La4PSe3 (#139), biaxially strained by +0.75% in the (001) plane by HSE06 => calculated bandgap 0.00 eV
GaCuBeSe3 (#9), under biaxial strain of +1% in the (001) plane, other dimensions fixed by TASK => calculated bandgap 1.70 eV
SnSrBaS4 (#11) by HSE06 => calculated bandgap 3.41 eV
CsBH2F2 (#44) by HSE06 => calculated bandgap 6.58 eV
NiIr8 (#139), -0.75% [100] uniaxial strain by HSE06 => calculated bandgap 0.00 eV
BiIn3Ag2 (#42) by HSE06 => calculated bandgap 0.00 eV
NpNaKCl6 (#8) by PBEsol (remark: doubtful) => calculated bandgap 0.00 eV
Cu3AsTe4 (#121), [110], [001] shear strain component = +4.5% by HSE12s => calculated bandgap 0.00 eV
SnPbAs2 (R3m), +2.4% shear strain between [11-20] and [1-100] by HSE06 => calculated bandgap 0.00 eV
Ti2PtSe2Te4 (#187) by r2SCAN+rVV10 => calculated bandgap 0.00 eV
Au9CuAg2 (Cmmm), at 16 GPa by HISS => calculated bandgap 0.00 eV
ordered Sn1.5Si1.5N4 (#146) by PBEsol => calculated bandgap 1.46 eV